First-principles data

According to PBEsol on HSE06 geometries, the model's only Si atom bonded to two Si, one H and one O in the Si in a stack of structural model 3 of SiO2 on (001)-oriented Si (remark: atoms' shifts narrowly missed their lab check; one small model of the interface; the frozen core made Si's shifts 12% too large in test molecules) has an initial-state Si 2p binding-energy shift (relative to the mean line inside the Si) of 0.23 eV.

At the PBEsol on HSE06 geometries level, the model's only Si atom bonded to two N and two Si in the Si in a stack of Si4O5N2-on-silicon system with (001) substrate orientation (remark: atoms' shifts narrowly missed their lab check; one small model of the interface; the frozen core made Si's shifts 12% too large in test molecules) shows an initial-state Si 2p binding-energy shift (relative to the mean line inside the Si) of 0.64 eV.